First-principles data

We ran phonons alone in PBEsol, at 300 K on TaNbB₄ (tantalum niobium boride) (space group P6/mmm) and found that its electronic mean free path ℓ at T = 300 K is 7.2 nm.
We ran vdW-DF-cx on Pb2Ta3S6 (space group R3m) and found that its E_exf per unit area is 28.9 meV/Å^2.
When Cs₂PdBr₄Cl₂ (space group I4/mmm) is calculated with r2SCAN+rVV10, the net spin moment is 0.00 μ_B/atom.
When NiBi₃ intermetallic (space group Pnma) is calculated with r2SCAN meta-GGA, the density is 10.31 g/cm3, the energy relative to competing phases is 26 meV/atom, the cohesive energy E_c is 2.85 eV per atom and the density of states at the Fermi level is 0.58 per eV per atom. In the lab, it shows a density of 10.9 g/cm³ (single crystal, X-ray density, X-ray diffraction).
We ran r2SCAN+rVV10 on BaLaAgCl₆ (barium lanthanum silver chloride) (space group P3) and found that its frequency of the softest optical mode at the Brillouin-zone center is 22 cm^-1, its ω_max(Γ) with LO–TO splitting is 236 cm^-1 and its mean infrared-active phonon frequency is 46 cm^-1.
We ran DFT (PBEsol) on Th3HgC (space group Pm-3m) (wavelength: 450, thickness: 10) and found that its chroma is 2, its total solar absorptance of a smooth, flat surface is 36 %, its luminous transmittance in daylight (10 nm film) is 20 %, its spectral bandwidth of optical hyperbolicity is 0.00 eV and its reflectance contrast between polarisations at 450 nm is 0 points.
We ran r2SCAN meta-GGA on B2 ScRu (space group Pm3̄m) and found that its spectral bandwidth of optical hyperbolicity is 0.00 eV, its chroma is 9, its lightness in CIE L*a*b* colour space is 68, its CIE a* is -9, its b* is -3 and its minimum ħω_p over polarizations is 7.58 eV.
We ran r2SCAN meta-GGA on Zr₂GeSb₃ (space group P4̄m2) and found that its electron-phonon resistivity at 300 K along the direction of highest conductivity is 26.23 μΩ·cm, its ratio of the resistivity along the least conductive direction to that along the most conductive is 6.97, its ρ_ph(77 K) from Ziman's formula with r2SCAN is 6.40 μΩ·cm, its temperature coefficient of resistivity (TCR) due to electron-phonon scattering at 300 K, calculated with r2SCAN is 0.35 % per K, its Drude momentum relaxation time at T = 300 K calculated with r²SCAN is 11.4 fs and its ħω_p (r²SCAN) is 3.42 eV.